Ga5P3Te2S in Pmm2, no. 25 by DFT (r2SCAN) => field gradient Vzz (Te) -23.7 ×10²¹ V/m², field gradient's asymmetry (Te) 0.45, field gradient Vzz (S) -14.3 ×10²¹ V/m², field gradient's asymmetry (S) 0.85, quadrupole coupling size (S) 24.0 MHz, highest NQR line (S) 13.4 MHz
Zn4Pd5Ni in P4/mmm, no. 123 by DFT (r2SCAN) => field gradient Vzz (Ni) -8.93 ×10²¹ V/m², field gradient's asymmetry (Ni) 0.00, quadrupole coupling size (Ni) 35.0 MHz, highest NQR line (Ni) 17.5 MHz
BaAg2Cs2Cl6 in C2/m, no. 12 by r²SCAN+rVV10 => field gradient Vzz (Ba) -8.21 ×10²¹ V/m², field gradient's asymmetry (Ba) 0.65, quadrupole coupling size (Ba) 46.8 MHz, highest NQR line (Ba) 25.0 MHz
Cs2LiNbSe4 in Fddd by r²SCAN+rVV10 => field gradient Vzz (Se) 1.10 ×10²¹ V/m², field gradient's asymmetry (Se) 0.21